DFT results

r2SCAN with HSE06 band edges run on Ba2ZnSi2O7 (No. 15), antisite zinc on the barium sublattice (ZnBa) finished: (+1/0) CTL above the VBM = 1.11 eV, (+1/0) CTL below the CBM = 4.81 eV, (0/-1) CTL above the VBM = 4.43 eV, (0/-1) CTL below the CBM = 1.48 eV, (-1/-2) CTL above the VBM = 4.74 eV, (-1/-2) CTL below the CBM = 1.17 eV
DD-RSH-CAM run on C10H16N2O7 (No. 1), nitrogen vacancy (VN) finished: (+1/0) CTL above the VBM = 1.78 eV, (+1/0) CTL below the CBM = 4.49 eV, (0/-1) CTL above the VBM = 3.89 eV, (0/-1) CTL below the CBM = 2.38 eV
HSE run on Pb3GeO5 (No. 4), chlorine atom occupying an oxygen lattice site (ClO), site 2a at 0.12 0.69 0.89 finished: (+1/0) CTL above the VBM = 3.27 eV, (+1/0) CTL below the CBM = 0.03 eV
r2SCAN+rVV10 with HSE06 band edges run on Tl2TeO3 (P21/c), Sb on Te's site (remark: further charges may be stable) finished: (+1/-1) CTL above the VBM = 0.96 eV, (+1/-1) CTL below the CBM = 2.13 eV
r2SCAN with HSE06 band edges run on Mg6CdZnO8 (No. 123), dysprosium atom occupying a cadmium lattice site (DyCd) (remark: further charges may be stable; 4f levels left out) finished: (+1/0) CTL above the VBM = 2.94 eV, (+1/0) CTL below the CBM = 0.02 eV
HSE run on CsHoCdTe3 (Cmcm), N on Te's site, site 8f at 0 0.38 0.54 (remark: 4f levels left out) finished: (+1/-1) CTL above the VBM = 0.41 eV, (+1/-1) CTL below the CBM = 1.78 eV
r2SCAN with HSE06 band edges run on Y3CuO6 (No. 2), nitrogen atom occupying an oxygen lattice site (NO), site 2i at 0.15 0.29 0.39 finished: (+3/+2) CTL above the VBM = 0.35 eV, (+3/+2) CTL below the CBM = 1.91 eV, (0/-1) CTL above the VBM = 2.01 eV, (0/-1) CTL below the CBM = 0.24 eV
r2SCAN with HSE06 band edges run on Zn4V2O9 (P21), interstitial H finished: (+1/0) CTL above the VBM = 3.01 eV, (+1/0) CTL below the CBM = 0.98 eV
r2SCAN with HSE06 band edges run on scandium tellurate (Sc2TeO6) (No. 136), antisite scandium on the tellurium sublattice (ScTe) finished: (-2/-3) CTL above the VBM = 1.39 eV, (-2/-3) CTL below the CBM = 2.96 eV
r2SCAN with HSE06 band edges run on rock-salt CaO (Fm-3m), N on O's site finished: (+1/0) CTL above the VBM = 1.06 eV, (+1/0) CTL below the CBM = 4.25 eV, (0/-1) CTL above the VBM = 2.46 eV, (0/-1) CTL below the CBM = 2.86 eV
DD-RSH-CAM run on Li5La5Si4N12 (No. 117), zirconium atom occupying a lanthanum lattice site (ZrLa), site 2d at 0 0.5 0.5 (remark: further charges may be stable) finished: (+1/-1) CTL above the VBM = 3.62 eV, (+1/-1) CTL below the CBM = 0.38 eV
r2SCAN with HSE06 band edges run on SrCa5O6 (C2/m), Li on Sr's site finished: (0/-1) CTL above the VBM = 0.92 eV, (0/-1) CTL below the CBM = 4.28 eV